Calculated properties

* CdCoTeO₆ [P-31c]: r2SCAN+U tellurium electric field gradient (Vzz) 5.25 ×10²¹ V/m², η of the EFG at Te 0.00, oxygen electric field gradient (Vzz) -12.4 ×10²¹ V/m², η of the EFG at O 0.44, magnitude of e²qQ/h at the O site 7.70 MHz, O NQR frequency ν_NQR (highest line) 2.23 MHz